Computed values

NiSi in Pnma, (100) surface, MnP-type structure, axes b < a < c, 15.3 Å slab, with a stepped cut in a cell of 6.49 × 6.49 Å at 118°, on one of the slab's two faces, for the outermost Ni atom by r2SCAN (remark: may depend on the slab's thickness) -> QTAIM atomic charge -0.37 e, minimum Ni-Si distance 2.277 Å
aluminum nitride in F-43m, (100) slab, Al atom 1.89 Å beneath the outermost atom of a slab with a stepped cut, thickness 19.7 Å, in-plane cell 6.18 Å × 6.18 Å by r2SCAN (remark: may depend on the slab's thickness) -> QTAIM atomic charge 2.30 e, minimum Al-N distance 1.789 Å
zirconium nitride in Fm-3m, (110) slab, N atom 1.50 Å beneath the outermost atom of a slab with a stepped cut, thickness 16.2 Å, in-plane cell 4.59 Å × 6.49 Å by r2SCAN (remark: r2SCAN probably overstates the clean faces' magnetism) -> QTAIM atomic charge -1.85 e, minimum N-Zr distance 2.076 Å, site-resolved magnetic moment 0.00 μ_B